Computed values

tetragonal As3 Ca4 F2 Sr2 (space group I4/mmm) was studied in DFT-r2SCAN, where its nearest neighbours (Ca–F) equals 2.37 Å, its nearest neighbours (Sr–F) equals 2.54 Å, its nearest neighbours (Ca–As) equals 2.98 Å and its nearest neighbours (Sr–As) equals 3.18 Å.

Within DFT-r2SCAN, triclinic Nb2 Pd1 Ti6 (space group P-1) is found to have a nearest neighbours (Nb–Nb) of 2.64 Å, a nearest neighbours (Ti–Pd) of 2.67 Å and a nearest neighbours (Ti–Nb) of 2.73 Å.

tetragonal KBiF6 (potassium hexafluorobismuthate) (space group P42/mcm) was studied in DFT-r2SCAN, where its nearest neighbours (Bi–F) equals 2.00 Å and its nearest neighbours (K–F) equals 2.59 Å.

Within DFT-r2SCAN, tetragonal Ag1 Au1 Sn2 Sr1 (space group I-4m2) is found to have a nearest neighbours (Ag–Sn) of 2.77 Å, a nearest neighbours (Au–Sn) of 2.77 Å and a nearest neighbours (Sr–Sn) of 3.63 Å.

hexagonal Te2 W1 Y6 (space group P-62m) was studied in r²SCAN+rVV10, where its nearest neighbours (Y–W) equals 2.89 Å and its nearest neighbours (Y–Te) equals 3.20 Å.

Within r²SCAN+U, monoclinic Cu1 O9 Rh2 Sr4 (space group C2) is found to have a nearest neighbours (Rh–O) of 1.89 Å, a nearest neighbours (Cu–O) of 1.95 Å and a nearest neighbours (Sr–O) of 2.43 Å.

monoclinic Cl5 Na1 Tl1 Y1 (space group C2/c) was studied in r²SCAN+rVV10, where its nearest neighbours (Na–Cl) equals 2.61 Å, its nearest neighbours (Y–Cl) equals 2.61 Å and its nearest neighbours (Tl–Cl) equals 3.11 Å.

Within DFT-r2SCAN, rhombohedral Ca1 In1 Ni5 (space group R-3m) is found to have a nearest neighbours (Ni–Ni) of 2.40 Å, a nearest neighbours (Ni–In) of 2.61 Å and a nearest neighbours (Ca–Ni) of 2.79 Å.

Within DFT-r2SCAN, tetragonal Co2 Mg1 Nb2 (space group P4/mbm) is found to have a nearest neighbours (Nb–Co) of 2.55 Å and a nearest neighbours (Mg–Co) of 2.79 Å.

orthorhombic Ac3 Br1 O4 (space group Cmcm) was studied in DFT-r2SCAN, where its nearest neighbours (Ac–O) equals 2.41 Å and its nearest neighbours (Ac–Br) equals 3.44 Å.

cubic Br8 Ca1 Li6 (space group Fm-3m) was studied in DFT-r2SCAN, where its nearest neighbours (Li–Br) equals 2.79 Å and its nearest neighbours (Ca–Br) equals 2.83 Å.

tetragonal Ag2 Sn2 Y1 (space group I4/mmm) was studied in DFT-r2SCAN, where its nearest neighbours (Sn–Sn) equals 2.74 Å, its nearest neighbours (Ag–Sn) equals 2.76 Å and its nearest neighbours (Y–Sn) equals 3.38 Å.

hexagonal Mn1 Pd5 (space group P-62m) was studied in DFT-r2SCAN, where its nearest neighbours (Mn–Pd) equals 2.76 Å and its nearest neighbours (Pd–Pd) equals 2.76 Å.

Cs2IrF6 (space group P-3m1) was studied in DFT-r2SCAN, where its nearest neighbours (Ir–F) equals 1.95 Å and its nearest neighbours (Cs–F) equals 3.15 Å.

C12H16MgO8 (space group P21/c) was studied in r²SCAN+rVV10, where its nearest neighbours (H–O) equals 0.99 Å, its nearest neighbours (H–C) equals 1.08 Å, its nearest neighbours (C–O) equals 1.25 Å and its nearest neighbours (Mg–O) equals 2.01 Å.

Within DFT-r2SCAN, La4Re6O19 (space group I23) is found to have a nearest neighbours (Re–O) of 1.98 Å and a nearest neighbours (La–O) of 2.49 Å.

monoclinic Cu3 F12 Fe1 Rb2 (space group C2/m) was studied in r²SCAN+U, where its nearest neighbours (Cu–F) equals 1.89 Å, its nearest neighbours (Fe–F) equals 1.90 Å and its nearest neighbours (Rb–F) equals 2.89 Å.

Within DFT-r2SCAN, tetragonal Ca1 La1 Sr14 (space group P4/mmm) is found to have a nearest neighbours (Sr–La) of 4.16 Å, a nearest neighbours (Sr–Sr) of 4.19 Å and a nearest neighbours (Sr–Ca) of 4.21 Å.

triclinic C12H12O3 (space group P-1) was studied in r²SCAN+rVV10, where its nearest neighbours (H–O) equals 0.98 Å, its nearest neighbours (C–H) equals 1.08 Å, its nearest neighbours (C–O) equals 1.23 Å and its nearest neighbours (C–C) equals 1.35 Å.

orthorhombic Ag1 La2 Ni2 (space group Cmmm) was studied in DFT-r2SCAN, where its nearest neighbours (Ni–Ni) equals 2.46 Å, its nearest neighbours (Ni–Ag) equals 2.83 Å and its nearest neighbours (La–Ni) equals 2.94 Å.

Within DFT-r2SCAN, L21 Ru2CrSn is found to have a nearest neighbours (Ru–Cr) of 2.68 Å and a nearest neighbours (Ru–Sn) of 2.68 Å.

Within DFT-r2SCAN, rhombohedral Pt1 Ru3 Sc4 (space group R-3m) is found to have a nearest neighbours (Sc–Ru) of 2.72 Å and a nearest neighbours (Sc–Pt) of 2.80 Å.

Within DFT-r2SCAN, tetragonal Ni5 Sn1 Zn2 (space group I4/mmm) is found to have a nearest neighbours (Ni–Zn) of 2.46 Å, a nearest neighbours (Ni–Ni) of 2.59 Å and a nearest neighbours (Ni–Sn) of 2.59 Å.

tetragonal F6 Hg1 K2 Pb1 (space group P4mm) was studied in DFT-r2SCAN, where its nearest neighbours (Hg–F) equals 2.27 Å, its nearest neighbours (Pb–F) equals 2.28 Å and its nearest neighbours (K–F) equals 2.74 Å.